{"formula": "polar Pca2₁ phase of Hf₀.₅Zr₀.₅O₂ with 6.25 cat.% Y and 6.25 cat.% Ta", "case": "single-domain (001) epitaxial film at -2% in-plane biaxial strain, single Hf₁₄Zr₁₄Y₂Ta₂O₆₄ SQS, 1 ∥ long axis, 3 ∥ polarization defined relative to the fluorite phase", "xc": "PBEsol", "remark": "not checked against measurements", "stress-form piezoelectric constant (e33) [C/m2]": -0.83, "stress-form piezoelectric constant (e31) [C/m2]": -0.85, "stress-form piezoelectric constant (e32) [C/m2]": -1.57, "stress-form piezoelectric constant (e15) [C/m2]": -0.02, "stress-form piezoelectric constant (e24) [C/m2]": 0.90}
{"formula": "amorphous SiO2 with 4.1 F per nm²", "case": "reaction RuO4 → RuO4* (with its Ru=O added across a bond of the surface's Si, which opens), 1.45 nm² cell", "xc": "HSE06-D3(BJ)//r2SCAN+rVV10", "remark": "r2SCAN+rVV10 missed its lab check on barriers; a higher saddle may lie on the way; an unconfirmed saddle; one patch of a glass that a learned potential made; the slab has a lower form", "energy barrier with respect to the adsorbed state [eV]": 1.22, "transition-state energy relative to the separated reactants [eV]": 0.61}
{"formula": "OH-terminated amorphous HfO₂ (6.7 OH nm⁻²)", "case": "tetrakis(ethylmethylamido)hafnium adsorbed on a full inhibitor layer of acetylacetone (enol) (bound by Hacac + OH* → C5H7O2* + H2O; 3.3 per nm²), less one molecule per cell,, A = 1.19 nm² per cell", "xc": "transition-state theory on r2SCAN+rVV10", "remark": "not checked against measurements; crowded by its periodic images; one patch of a glass that a learned potential made; with estimated vibrations", "Arrhenius activation energy for molecular desorption (250 °C) [eV]": 0.86, "log10 of the prefactor of molecular desorption in s⁻¹ at 250 °C": 20.4, "log10(k_des/s⁻¹) for molecular desorption at 150 °C": 10.2, "log10(k_des/s⁻¹) for molecular desorption at 250 °C": 12.2}
{"formula": "F interstitial in an amorphous In-Ga mixed oxide (In:Ga = 3:1 by moles of metal)", "case": "site of a threefold-coordinated fluoride anion at charge -1, F bound to Ga at 2.05 and 2.07 Å and In at 2.19 Å, E_F at the bottom of the conduction band, ½F₂ reference", "xc": "HSE06 (relaxed in HSE06)", "remark": "a learned potential made the glass; not checked against measurements; one site in one model", "ΔE_f (charge -1) [eV]": -2.42}
{"formula": "sapphire (Al₂O₃)", "case": "iron incorporated on the aluminum sublattice, defect conc. 1E20/cm³, zero charge, 5 unpaired e⁻, directional avg.", "xc": "PBEsol (partly with r2SCAN force constants) + T-matrix and Boltzmann transport", "remark": "the same calculation in r2SCAN missed its lab check; leaves out scattering by the defect's spin or reorientation", "relative decrease in lattice thermal conductivity κ_L at 300 K [%]": 13, "additional thermal resistivity at 300 K [m K/kW]": 4.2}
{"formula": "monoclinic (P21/c) Hf0.5Zr0.5O2 with Gd on 6.25% of the cation sites and compensating vacancies on 1.56% of the O sites", "case": "clamped to the polar phase's (001) plane at +2% biaxial strain, in its own lowest orientation, one quasi-random Hf15Zr15Gd2O63 cell", "xc": "r2SCAN+rVV10", "remark": "not checked against measurements", "short lattice constant of the pseudocubic cell [Å]": 5.159, "intermediate pseudocubic lattice parameter [Å]": 5.168, "longest pseudocubic axis [Å]": 5.374}
{"formula": "(Ca, Ge) co-doped layered hexagonal GaN with 8.33% Ca and 8.33% Ge on the cation sites, layers held flat", "case": "σ = 0, single SQS configuration, Ga₄₀Ca₄Ge₄N₄₈", "xc": "HSE06 on r2SCAN+rVV10 geometries", "remark": "not checked against measurements", "energy relative to the wurtzite phase [meV per formula unit]": 430.2}
{"formula": "C at a Σ = 7 (321)[-111] symmetric tilt boundary in BCC W", "case": "A = 0.94 nm² per solute", "xc": "r2SCAN", "remark": "only its sign was checked against measurements", "solute-induced change in the work of separation per solute atom in the Rice-Wang model, lowest-energy site on either fracture surface (negative = embrittling) [eV]": 0.12, "work of separation with solute minus that without, per area (solute at the most stable site of either fracture surface) [J m⁻²]": 0.02}
{"formula": "the first intermediate in the aqueous cleavage of the Si-O bond of Si(OH)F2-OSiH3 (a cluster model of SiO2) by HF2⁻", "case": "2 further explicit waters, etchant at 1 mol/L, associative path; at this point: adduct", "xc": "ωB97M-V/SMD//B3LYP-D4", "Wiberg bond index (WBI) for the Si-O bond to the departing group": 0.68, "net atomic charge of the silicon centre from intrinsic atomic orbitals [e]": 2.00, "charge of the departing O atom in the intrinsic atomic orbital basis [e]": -1.03}
{"formula": "hydroxylated m-ZrO₂(-111) with 4.5 bridging OH/nm²", "case": "reaction Ru(tmm)(CO)3 → Ru(tmm)(CO)2* + CO (Ru(tmm)(CO)3 = tricarbonyl(trimethylenemethane)ruthenium) at a full inhibitor layer of (dimethylamino)trimethylsilane (bound by SiMe3(NMe2) + H* → SiC3H9* + C2H7N; 3.0 per nm²), less one molecule per cell,, supercell area 1.33 nm², p_gas = 10 Pa", "xc": "transition-state theory on ωB97M-V//r2SCAN+rVV10", "remark": "not checked against measurements; an unconfirmed saddle; with estimated vibrations", "Arrhenius activation energy of the reaction from the adsorbed state at 250 °C [eV]": 1.76, "lg(k/s⁻¹) for the reaction starting from the adsorbed state, 250 °C": -4.2, "log k_b (base 10, backward reaction, s⁻¹) at 250 °C": 9.8, "log10 of the reactive sticking coefficient at 250 °C": -13.5}
{"formula": "amorphous InGaZnO4", "case": "Zn atom (bonded to 4 O; 3.39 Å from the defect) at an O vacancy holding one H (charge -1; as H on metal; the missing O was bonded to 2 Ga and 1 Zn; nearest metals Ga at 1.9 Å, Zn at 2.1 Å, Ga at 2.7 Å, Ga at 3.1 Å and Zn at 3.4 Å)", "xc": "r2SCAN", "remark": "such values missed their lab check; a learned potential made the glass; it may ionize in a larger cell; metals trap two of the electrons, and in HSE06 such forms are almost never as stable as charge +1", "nuclear quadrupole coupling constant C_Q of ⁶⁷Zn [MHz]": 26.1, "EFG asymmetry parameter η": 0.43}
{"formula": "gas-phase dissociation Bi(OtBu) → Bi + OtBu", "xc": "PBE0-D3(BJ)//ωB97X-D3(BJ)", "remark": "not checked against measurements", "bond dissociation energy (BDE) at 0 K [eV]": 2.24}
{"formula": "first intermediate in the aqueous cleavage of the Al-O bond of Al(OH)2(H2O)-OSi(OH)3 (a cluster model of a silicate of Al) by H3PO4", "case": "3 further explicit waters, etchant at 1 mol/L, a path on which the metal first binds the new group; at this point: with the bond whole and a new group other than water on the metal", "xc": "ωB97M-V/SMD//B3LYP-D4", "Wiberg bond index (WBI) for the Al-O bond to the departing group": 0.56, "net atomic charge of the aluminum centre from intrinsic atomic orbitals [e]": 1.51, "charge of the departing O atom in the intrinsic atomic orbital basis [e]": -1.07}
{"formula": "SiI₃(ads) → SiI₂(ads) + I(ads) on TiSi(210) (Si termination, b < c < a setting)", "xc": "r2SCAN+rVV10//rev-vdW-DF2", "remark": "the same calculation in rev-vdW-DF2 missed its lab check; an adsorbate has partly split; further bonds break past the saddle", "E_TS − E_IS, with the adsorbed reactant as initial state [eV]": 0.05}
{"formula": "In-Ga-Zn oxide (amorphous, 3:1:2 metal atomic ratio)", "case": "Zn atom (bonded to 5 O; 2.47 Å from the defect) at an O vacancy holding two H (charge 0; as two H on metals; the missing O was bonded to 2 In and 1 Ga; nearest metals In at 1.8 Å, Ga at 2.1 Å, In at 2.4 Å, Ga at 3.1 Å and Zn at 3.4 Å)", "xc": "r2SCAN", "remark": "not checked against measurements; a learned potential made the glass; includes a lasting rearrangement of the glass; with the core hole its sign may differ", "initial-state zinc 1s core-electron binding energy minus its mean value in the film without defects [eV]": 0.17, "initial-state zinc 1s core-electron binding energy minus that of the same atom without the defect [eV]": 0.14}
{"formula": "NO-covered Si-terminated Mo₅Si₃(110)", "case": "in-plane cell area 1.01 nm²", "xc": "r2SCAN+rVV10//rev-vdW-DF2", "remark": "not checked against measurements", "average binding energy per adsorbate at 1.0 per nm², with negative meaning bound [eV]": -2.88, "average binding energy per adsorbate at 4.0 per nm², with negative meaning bound [eV]": -2.46, "average binding energy per adsorbate at 5.0 per nm², with negative meaning bound [eV]": -2.31, "average binding energy per adsorbate at 6.0 per nm², with negative meaning bound [eV]": -2.23}